At the HSE06 on r2SCAN geometries level, an O atom (bonded to 3 Ga; 2.93 Å from the defect) at an O vacancy holding two H (charge +2; as one H on metal and a hydroxyl; the missing O was bonded to 1 In and 2 Ga; nearest metals Ga at 1.8 Å, Ga at 1.9 Å, In at 2.5 Å, Ga at 3.2 Å and Ga at 3.6 Å) in non-crystalline In-Ga oxide of metal composition In:Ga = 1:5 (remark: such values missed their lab check; a learned potential made the glass) shows a ¹⁷O NMR quadrupolar coupling parameter C_Q of 6.05 MHz.

At the PBEsol on r2SCAN geometries level, C-site Fe (Fe(C)) in trigonal Ta2C (P-3m1) (rich limits set by the pure elements or spontaneous vacancies, ignoring other compounds) (remark: not checked against measurements) shows a dissolution energy of Fe from bulk Fe (Ta-rich) of 4.35 eV and a dissolution energy of Fe from bulk Fe (C-rich) of 6.34 eV.

According to harmonic transition-state theory on rev-vdW-DF2, the reaction Si3H8* → SiH3SiHSiH3* + H* on Ni/Si-terminated NiSi(111) precovered with 8.6 CO per nm² (1.16 nm² cell) (remark: this method missed its lab check on clean surfaces' barriers; the barrier may be too high, as the path starts above the reactants' lowest state; the surface itself rearranges; the layer rearranges into a higher form than its reference, and a lower one may exist) has a log10 of the unblocked reaction probability per gas-surface encounter at 300 °C (no blocking by the layer) of -17.2.

At the r2SCAN level, an O atom (bonded to 1 In, 1 Ga and 2 Zn; 3.47 Å from the defect) (the higher in coupling of 2 such) at an O vacancy with one H 3.6 Å away (charge -1; as H on metal; the missing O was bonded to 4 Zn; the metals nearest to the vacant site are Zn at 1.6 Å, In at 1.6 Å, Zn at 1.9 Å, Zn at 3.3 Å and Zn at 3.5 Å) in amorphous In-Ga-Zn-O (In:Ga:Zn = 1:3:6) (remark: such values missed their lab check; a learned potential made the glass; metals trap two of the electrons, and in HSE06 such forms are almost never as stable as charge +1; the sign means little, as η is near 1) shows a ¹⁷O NMR quadrupolar coupling parameter C_Q of 3.05 MHz and an electric-field-gradient (EFG) asymmetry η of 0.96.

At the PBEsol level, wurtzite GaN co-doped with Be (16.7% of cation sites) and Zr (16.7% of cation sites) (stress-free, one quasi-random Ga32Be8Zr8N48 cell, uniform polarization reversal through the layered hexagonal structure) (remark: not checked against measurements) shows an energy barrier for polarization reversal of 273.7 meV per formula unit, an energy difference between the reversed and initial states at fixed dopant positions of -0.4 meV per formula unit and a c-axis spontaneous polarization, half the polarization change on switching of 123.0 μC cm⁻².

At the level of a mean-field microkinetic model on rev-vdW-DF2 (worse than guessing on published processes), thermal ALD of MoSi2 with MoF6 precursor followed by SiH3N(CH3)2 co-reactant on MoSi2(10-11) (hexagonal phase, Si termination) (doses: 10 Pa for 2 s then 100 Pa for 10 s, with 5 s purges) (remark: this model missed its lab check; saturation is unsure, as dense layers rebuild the surface; no growth of MoSi2, with solid C favoured; that may be false, as this functional puts deposition too far uphill) shows a net Mo loading per cycle at T = 100 °C of 0.00 atoms/nm² and a net Si loading per cycle at T = 100 °C of 0.00 atoms/nm².

At the DD-r2SCAN level, the Hf–vacancy complex (Hf(Si)–V(N)) in β-Si3N4 (P63/m) (on the N site with 3 Si neighbours at a mean 1.73 Å, net spin 1 μB at charge +2 and 0 μB at charge +1) (remark: one charge is never the lowest (negative U); one vibration describes it poorly; from an extrapolated curve; such values missed their lab check) shows a dimensionless Huang–Rhys coupling constant S for the defect relaxing in charge state +2 from its charge +1 geometry of 51.

At the r2SCAN level, Li on Ga's site next to Sc on Ga's site in wurtzite GaN (P63mc) (net spin 1 μB at charge -1 and 0 μB at charge -2) (remark: from an extrapolated curve; such barriers missed their lab check, and real ones can be far lower) shows a nonradiative electron capture barrier in the Marcus approximation, charge state -1 before capture of 1.06 eV, a classical barrier for hole capture at charge state -2 (configuration-coordinate diagram) of 0.17 eV and a hole capture barrier from Marcus theory (initial charge state -2) of 0.06 eV.

According to r2SCAN, F at the Σ7(321)[-111] symmetric tilt GB in fcc Ir (substituting for Ir, 1.21 solute atoms per nm²) has a minimum F-Ir distance of 2.15 angstrom, a Bader charge of the F solute of -0.67 e and an expansion normal to the boundary relative to the clean boundary of -0.01 angstrom.

According to r2SCAN, tantalum segregated at the Cu(001)∥TiN(001) coincidence interface (substituting for Cu 3.0 Å from the interface plane, one solute atom per 0.83 nm², matched at 13:9 surface cells, rotated by 33.7°, TiN strained by 1.5% and 1.5%) (remark: not checked against measurements; an idealized interface, with no sites tried inside the TiN) has an impurity segregation energy with respect to the substitutional position in bulk Cu (negative = attractive) of -0.76 eV.

At the CCSD(T)//ωB97X-D3(BJ) level, the gas-phase dissociative electron attachment e⁻ + Sc(SMe)3 → Sc(SMe)2⁻ (rearranged) + SMe (remark: not checked against measurements) shows a thermodynamic threshold energy at 0 K of 2.88 eV.

At the PBEsol (partly with r2SCAN force constants) + T-matrix and Boltzmann transport level, C-site Cl (Cl(C)) in 4H-SiC (4H polytype, hexagonal (h) C site, charge -1, no free-carrier scattering, 1e20 defects/cm³) (remark: the same calculation in r2SCAN missed its lab check on dopants that give free carriers; from a small supercell, whose images affect the defect strongly) shows a mean rate of pure mass-difference scattering of phonons by defects at 2 THz of 0.060 ns⁻¹, a mean rate of pure mass-difference scattering of phonons by defects at 3 THz of 0.33 ns⁻¹, a mean rate of pure mass-difference scattering of phonons by defects at 4 THz of 1.2 ns⁻¹, a mean rate of pure mass-difference scattering of phonons by defects at 6 THz of 11 ns⁻¹, a mean rate of pure mass-difference scattering of phonons by defects at 8 THz of 48 ns⁻¹ and a mean rate of pure mass-difference scattering of phonons by defects at 12 THz of 21 ns⁻¹.

At the RPBE//r2SCAN+rVV10 level, the removal of one surface atom as SiCl4(g) on initially bare α-quartz SiO2(0001), closed by siloxane bridges, after adsorbing 7.0 HCl per nm² (1.44 nm² cell) (remark: not checked against measurements; a rebuilt layer, which a real surface needn't reach; an upper bound) shows an E_removal (easiest site found, any ligands from the surface) of 1.25 eV.

At the r2SCAN+rVV10 on rev-vdW-DF2 geometries level, an ordered monolayer of the amine C6H7N (R-NH2 → RNH2*, R = phenyl) on bare β-Mo2N-type tetragonal W2N(001) (3.64 molecules per nm², 2 per cell) (remark: this kind of calculation missed its lab check; such changes were mostly too negative; a ring has leant over, and binds through its carbons) shows a coating-induced work function change of -1.94 eV.

At the HSE06 level, B on Si's site with added H near the interface of pseudomorphic Si0.75Ge0.25 on Si(001) (3.4 Å into the Si0.75Ge0.25 from interface 1) (remark: one site in one model; the passivant doesn't stay bonded at the defect; its rebonding leaves an atom further out short of a bond) shows a total spin magnetic moment (q = -1) of 1 μ_B and a maximum Hirshfeld spin moment on a single atom (Ge), charge state -1 of 0.27 μ_B.

According to r2SCAN on r2SCAN+rVV10 geometries, an O atom (bonded to C and Si) of intact adsorbed Si(OEt)4 on bare W(110) (coverage 0.88 per nm²) (remark: partly dissociated, with a bond stretched by over 18%; at best metastable, as a reacted form is lower; the hole is probably overscreened in this small cell) has a final-state partial charge on O from Bader analysis, including the charge of the core hole of -0.80 e and an extra electrons in the adsorbate's Bader volumes with the core hole relative to the ground state (overestimate of charge transfer) of 0.63.

According to ωB97X-D3(BJ), the reaction of SiBr4 with (CH3)3CNH2 to form SiBr3NHC(CH3)3 and HBr in the gas phase has a d(Si-Br) for the reacting bond of reactant 1 of 2.18 angstrom, a Si-Br Mayer BO (reacting bond, reactant 1) of 1.26, an atomic charge of Si in the first reactant from Hirshfeld population analysis of 0.25 e, a reacting H-N bond distance in reactant 2 of 1.02 angstrom and a Mayer bond order of the reacting H-N bond in the second reactant of 0.99.

At the optB86b-vdW level, PtSSe (S/Pt/Se, bottom to top) atop monolayer PtSe2, AbC CaB stacking (sites lettered from the bottom, anions in capitals, strained to a common lattice) (remark: not checked against measurements) shows a potential step ΔV (upper minus lower vacuum) of 576.7 mV.

According to r2SCAN-D4/SMD//B3LYP-D4 with 12 explicit outer waters, the loss of H⁺ from [Co(C4H5O6)(H2O)4]²⁺ to form [Co(C4H4O6)(H2O)4]⁺ in aqueous solution (ligand, in any protonation state: L-tartrate) (remark: the same calculation in ωB97M-V/SMD missed its lab check; the method's mean absolute error on like measurements is 2.6 log units) has an ionisation constant pKa at 25 °C of -0.2.

At the r2SCAN level, interstitial Cr in YAG (Y3Al5O12) (Ia-3d) (remark: this charge state isn't settled) shows a Bader charge of the Cr atom in charge state 0 of 0.93 e.

At the HSE06 level, the Si vacancy (V_Si) near the SiO2/4H-SiC(1-100) interface (3.8 Å into the 4H-SiC from interface 2, at a site bonded to 4 C) (remark: one site in one model; the defect moves or rebonds away from this site; this method missed its lab check) shows a (+1/0) charge transition level above the VBM of amorphous SiO2 of 4.38 eV, a CTL (+1/0) depth below the a-SiO2 CBM of 3.09 eV, a trap energy ET − EV for the 0/-2 transition, with EV of 4H-SiC of 2.43 eV, a depth of the 0/-2 charge transition level below the conduction band edge of 4H-SiC of 0.71 eV, a (0/-2) charge transition level above the VBM of amorphous SiO2 of 4.92 eV and a CTL (0/-2) depth below the a-SiO2 CBM of 2.55 eV.

According to DD-PBE0 on HSE06 geometries, the Sc–Sc complex (Sc(Hf)–Sc(Hf)) in m-HfO2 (charge -1, spin 1/2, about C1 symmetry, nucleus: Sc with 7 O at 2.06 to 2.33 Å, part of the defect, 2.17 Å from the atom with the most spin) (remark: transition-metal guests' couplings missed their lab check; this charge is never the stable one) has an isotropic ⁴⁵Sc hyperfine coupling constant A_iso of -12.8 MHz and an axial ⁴⁵Sc HFC parameter b (A∥ = A_iso + 2b) of -0.26 MHz.

At the r2SCAN level, La-site Ti (Ti(La)) in hexagonal La2O3 (P-3m1) (net spin 0 μB at charge +1 and 1 μB at charge 0) (remark: the host also self-traps holes; such values missed their lab check) shows a PL FWHM (0 K, hole capture, initial charge 0) of 0.54 eV.

At the r2SCAN molecular dynamics level, the recoil ejection of AlF from the surface of rearranged form of amorphous Al2O3 with F, then modified (O replaced by 2 F: 5.4 per nm²) (kick along the outward normal to the group AlF as a whole with ligands that it shared with its neighbours, which has 1 Al-O, 3 Al-F and 1 F-Al bonds to the surface and whose Al lies 2.14 Å below the highest atom, 1.11 nm² cell at 0 K, one trajectory after a recoil of 13.33 eV, the departing fragment being the kicked atoms with any ligands that hung on them, less any that have broken away) (remark: a learned potential made the glass) shows a force opposing the fragment's departure at 91.34 fs of -0.24 eV/Å, a force opposing the fragment's departure at 117.52 fs of 1.02 eV/Å and a force opposing the fragment's departure at 278.93 fs of -1.77 eV/Å.

At the r2SCAN with a full core hole level, an O atom (of a hydroxyl; neighbours In at 2.17 Å (which has 6 O), In at 2.21 Å (5 O), In at 2.38 Å (6 O); H at 0.971 Å; 0.97 Å from the defect) at interstitial H (charge +1; as a hydroxyl; nearest metals In at 2.7 Å, In at 2.7 Å, In at 2.7 Å, In at 3.2 Å and In at 3.8 Å) in In2O3 in the amorphous phase (1 eV broadening, energy scale calibrated to ZnO's measured peak) (remark: not checked against measurements; a learned potential made the glass; the structure isn't a minimum in HSE06) shows an O K-edge σ_abs at peak 1 of 3 of 1.69 Mb, an O K-edge absorption cross section at the 2nd of 3 peaks of 0.92 Mb and an O K-edge absorption cross section at the 3rd of 3 peaks of 0.51 Mb.

At the r2SCAN level, an O atom (bonded to 2 In and 1 Ga; 3.54 Å from the defect) at an O vacancy holding two H (charge +2; as one H on metal and a hydroxyl; the missing O was bonded to 3 In and 1 Ga; nearest metals In at 2.0 Å, In at 2.2 Å, Ga at 2.4 Å, In at 2.8 Å and In at 3.8 Å) in non-crystalline In-Ga oxide of metal composition In:Ga = 1:1 (remark: such values missed their lab check; a learned potential made the glass; the sign means little, as η is near 1) shows a ¹⁷O NMR quadrupolar coupling parameter C_Q of 4.14 MHz and an electric-field-gradient (EFG) asymmetry η of 0.98.

At the LDA level, polar orthorhombic (Pca21) Hf0.5Zr0.5O2 with Ca on 6.25% of the cation sites and compensating vacancies on 3.12% of the O sites ((111) film at -2% biaxial strain, one quasi-random Hf15Zr15Ca2O62 cell, lowest unconstrained path found for polarization reversal in 32 formula units) (remark: not checked against measurements) shows an energy barrier for polarization reversal of 27.4 meV per formula unit.

According to r2SCAN+rVV10, SiHMe3 adsorbed on bare Al(111) (coverage 0.91 per nm², intact) has a ΔΦ of -0.66 eV.

According to r2SCAN+rVV10, the Ta-on-Hf, N-on-O substitutional pair at the (100)-oriented 180° wall in ferroelectric orthorhombic (Pca2₁) HfO2 (with the tetragonal pattern reversed and the polar layers in register, charge 0, defect at (0, 0, 0) and (0.25, -0.25, 0.25) of the non-polar parent's cell, 3-fold O site, one defect per 51 Å² of wall) (remark: not checked against measurements; the wall slides freely from some places) has an E_bind (defect–wall, positive when attractive) of 0.094 eV.

At the G0W0@ωB97X-D3(BJ)//ωB97X-D3(BJ) level, gaseous Co(CO)2(NO) (name: dicarbonyl(nitrosyl)cobalt) (remark: not checked against measurements; spin-contaminated) shows a binding energy of the occupied level numbered 13 from the HOMO, degenerate sets counted once of 15.5 eV, a binding energy of the occupied level numbered 14 from the HOMO, degenerate sets counted once of 15.9 eV, a binding energy of the occupied level numbered 15 from the HOMO, degenerate sets counted once of 16.3 eV, a binding energy of the occupied level numbered 16 from the HOMO, degenerate sets counted once of 16.5 eV, a binding energy of the occupied level numbered 17 from the HOMO, degenerate sets counted once of 16.7 eV and a binding energy of the occupied level numbered 18 from the HOMO, degenerate sets counted once of 17.2 eV.

At the HSE06 on r2SCAN geometries level, an O atom (bonded to 4 Zn; 3.14 Å from the defect) at an O vacancy holding two H (charge 0; as two H on metals; the missing O was bonded to 4 Zn; nearest metals Zn at 1.9 Å, Zn at 1.9 Å, Zn at 2.3 Å, Zn at 2.4 Å and Zn at 3.1 Å) in non-crystalline In-Zn oxide of metal composition In:Zn = 1:5 (remark: such values missed their lab check; a learned potential made the glass; the sign means little, as η is near 1) shows a ¹⁷O NMR quadrupolar coupling parameter C_Q of 2.79 MHz.

According to r2SCAN+rVV10, rock salt AlN with Zn on 8.33% of the cation sites and Sn on 8.33% of the cation sites (stress-free, one quasi-random Al40Zn4Sn4N48 cell) has an average Bader charge of Al of 2.54 e, an average Bader charge of Sn of 2.29 e, an average Bader charge of Zn of 1.21 e and an average Bader charge of N of -2.41 e.